First-principles data

* TaWS2Se2 (space group P3m1), (0001) biaxial strain, ε = +1.5%: DFT-LDA density of states within about 0.4 eV of the Fermi level 0.348 states/eV per atom
* TiHf3Se4Te4 (space group P3m1), using the TiPt3Se4Te4 cell parameters: rVV10 density of states within about 0.4 eV of the Fermi level 0.326 states/eV per atom
* W3ReS4Se4 (space group P3m1), (0001) biaxial strain, ε = +1%: r2SCAN+D3(BJ) density of states within about 0.4 eV of the Fermi level 0.244 states/eV per atom, energy relative to the unstrained cell 1.957 meV/atom, mean in-plane stress, positive in tension 1.698 GPa
* ruthenium boride (Ru7B3) (space group P63mc): DFT (PBEsol) density of states within about 0.4 eV of the Fermi level 0.859 states/eV per atom
* W2SeTe3 (space group Pm), -1.5% uniaxial strain along [010]: r2SCAN+rVV10 density of states within about 0.4 eV of the Fermi level 0.220 states/eV per atom
* titanium vanadium oxide (TiVO4) (space group P-421m), (100) biaxial strain, ε = +3%: DFT (PBEsol) density of states within about 0.4 eV of the Fermi level 0.398 states/eV per atom, spin polarisation near the Fermi level 89.28 %, largest spin moment on one atom 0.955 μB, mean in-plane stress, positive in tension 8.974 GPa
* tungsten sulfide (WS2) (space group Pa-3): DFT (PBE) density of states within about 0.4 eV of the Fermi level 1.030 states/eV per atom
* titanium vanadium silicide (TiV4Si3) (space group I4/mcm), +2.4% biaxial (001) strain at constant perpendicular cell length: DFT-LDA (remark: doubtful: the average over energy may be far from the value at the Fermi level itself, and can even change the other way) density of states within about 0.4 eV of the Fermi level 0.812 states/eV per atom
* intermetallic BaZrNi10 (space group P6/mmm), (0001) biaxial strain, ε = -2%: DFT (PBE) density of states within about 0.4 eV of the Fermi level 1.136 states/eV per atom, spin polarisation near the Fermi level -32.31 %, largest spin moment on one atom 0.384 μB, energy relative to the unstrained cell 10.17 meV/atom, mean in-plane stress, positive in tension -5.813 GPa
* Lu4PdCd (space group F-43m), on the lattice of Lu4NiCd: BLYP density of states within about 0.4 eV of the Fermi level 0.815 states/eV per atom
* iron chromium selenide (FeCr2Se4) (space group Fd-3m), using the FeCr2S4 cell parameters: DFT (r2SCAN) density of states within about 0.4 eV of the Fermi level 0.376 states/eV per atom, spin polarisation near the Fermi level 80.46 %, largest spin moment on one atom 2.951 μB [expt.: unstrained FeCr2Se4 (monoclinic, C2/m): ordered moment = 3.4 μB (for Fe, neutron diffraction)]
* ω-WB2: DFT-LDA density of states within about 0.4 eV of the Fermi level 0.279 states/eV per atom
* tantalum zirconium titanium silicide (TaZr4Ti3Si8) (space group Pm): DFT (PBE) density of states within about 0.4 eV of the Fermi level 0.387 states/eV per atom
* ZrTaW4N6 (space group P3m1), +0.5% biaxial strain in the (0001) plane: DFT (PBEsol) density of states within about 0.4 eV of the Fermi level 0.432 states/eV per atom, mean in-plane stress, positive in tension 3.011 GPa
* HfMo5CN5 (space group P3m1), (11-20) biaxial strain, ε = -3%: DFT (r2SCAN) density of states within about 0.4 eV of the Fermi level 0.386 states/eV per atom, energy relative to the unstrained cell 44.01 meV/atom, mean in-plane stress, positive in tension -23.39 GPa
* zirconium tantalum tungsten carbide (ZrTa4W3C8) (space group R3m), (0001) biaxial strain, ε = -1.6%: DFT (PBEsol) density of states within about 0.4 eV of the Fermi level 0.367 states/eV per atom, mean in-plane stress, positive in tension -9.374 GPa
* tungsten molybdenum nitride (WMo5N6) (space group C2/m), +3% [001] uniaxial strain, lateral dimensions fixed: DFT (PBEsol) density of states within about 0.4 eV of the Fermi level 0.499 states/eV per atom, energy relative to the unstrained cell 21.37 meV/atom, uniaxial stress, positive in tension 22.89 GPa
* chromium molybdenum oxide (Cr2MoO9) (space group Cmmm), using the W2MoO9 cell parameters: DFT (PBEsol) density of states within about 0.4 eV of the Fermi level 0.401 states/eV per atom, spin polarisation near the Fermi level -17.65 %, largest spin moment on one atom 0.121 μB
* Si2CGe (space group P3m1), +2.25% [1-100] uniaxial strain, lateral dimensions fixed: rev-vdW-DF2 density of states within about 0.4 eV of the Fermi level 0.218 states/eV per atom
* iron tungsten nitride (FeWN2) (space group P-6m2): DFT (r2SCAN) density of states within about 0.4 eV of the Fermi level 0.343 states/eV per atom, largest spin moment on one atom 3.377 μB
* Ni4GeSi (space group Pmn21), uniaxial [010] strain of +2%: DFT (PBE) density of states within about 0.4 eV of the Fermi level 0.427 states/eV per atom
* barium iron niobium oxide (Ba2FeNbO6) (space group Amm2), non-spin-polarized: DFT (PBE) (remark: doubtful) density of states within about 0.4 eV of the Fermi level 0.557 states/eV per atom
* intermetallic Ag5In (space group Pmm2): DFT-LDA density of states within about 0.4 eV of the Fermi level 0.273 states/eV per atom
* LaYB6C6 (space group R3m), (0001) biaxial strain, ε = +2%: DFT (PBEsol) density of states within about 0.4 eV of the Fermi level 0.202 states/eV per atom, energy relative to the unstrained cell 2.659 meV/atom, mean in-plane stress, positive in tension 2.084 GPa
* TaNbAl4 (space group P2): DFT-LDA density of states within about 0.4 eV of the Fermi level 0.750 states/eV per atom
* δ-MoN (space group P63mc): optB88-vdW density of states within about 0.4 eV of the Fermi level 0.412 states/eV per atom
* SnSi7C4Ge4 (space group P3m1): LAK density of states within about 0.4 eV of the Fermi level 0.241 states/eV per atom
* hafnium niobium titanium oxide (HfNbTi2O8) (space group Pmmm), P = 8 GPa: TPSS density of states within about 0.4 eV of the Fermi level 0.372 states/eV per atom
* tungsten cobalt nickel silicide (W8CoNiSi2) (space group P422): DFT-LDA density of states within about 0.4 eV of the Fermi level 0.562 states/eV per atom
* bismuth telluride (Bi2Te) (space group Cmce), P = 6 GPa: DFT (PBEsol) (remark: doubtful: the average over energy may be far from the value at the Fermi level itself, and can even change the other way) density of states within about 0.4 eV of the Fermi level 0.455 states/eV per atom
* CuAu-I-type MnPd, sheared by +3% between the [100] and [001] axes: DFT (PBEsol) density of states within about 0.4 eV of the Fermi level 0.492 states/eV per atom, largest spin moment on one atom 3.672 μB, energy relative to the unstrained cell 4.043 meV/atom, shear stress 3.151 GPa [expt.: unstrained MnPd (CuAuI type, P4/mmm): ordered moment = 4.4 μB (for Mn, 298 K, neutron diffraction)]
* Hf3ZrSe3STe4 (space group Cm), +1.6% uniaxial strain along [010], other dimensions held: DFT-LDA density of states within about 0.4 eV of the Fermi level 0.225 states/eV per atom